First-principles data

We ran DD-PBE0 on HSE06 geometries on a pair made of Ga replacing Al and an Al-site vacancy in AlN (charge -1, spin 1, about C1 symmetry, nucleus: N with 3 Al at 1.87 to 1.89 Å, with the most spin) and found that its isotropic hyperfine parameter A_iso of ¹⁴N is 14.7 MHz, its ¹⁴N anisotropic hyperfine constant b (A∥ = a + 2b) is 18.3 MHz, its ¹⁴N quadrupole coupling constant e²qQ/h is 5.39 MHz and its atomic spin population (Voronoi partitioning) is 0.809 electrons.